Formula, Symmetry, System, Method, Result, experimental value
Y3NiAl5, P-62m, -, r2SCAN-L, "near-Fermi-level density of states (DOS, window half-width ≈ 0.2 eV) 0.324 states/eV per atom", -
TiRuRh2, P4/mmm, -, r2SCAN, "near-Fermi-level density of states (DOS, window half-width ≈ 0.2 eV) 1.025 states/eV per atom; avg. Fermi velocity vF 4.067 10⁵ m/s; Drude plasma energy ħω_p averaged over directions 6.602 eV; bare in-plane plasma frequency ωp,ab 6.407 eV; c-axis Drude plasma frequency 6.976 eV; direction-averaged resistivity scaling figure of merit (ρ0λ) 5.896 10⁻¹⁶ Ω m²", -
Y2Sc2Ge2N, I4/mmm, -, r2SCAN+SOC, "near-Fermi-level density of states (DOS, window half-width ≈ 0.2 eV) 0.798 states/eV per atom", -
RhMn, Pm-3m, on the lattice of RhGa, HSE06, "near-Fermi-level density of states (DOS, window half-width ≈ 0.2 eV) 0.692 states/eV per atom; spin polarization near EF 50.02 %; largest on-site spin moment 4.098 μB", "unstrained RhMn (tetragonal CuAu (L1_0) type, P4/mmm): ordered moment 2.3 μB (for Mn, 77 K, neutron diffraction)"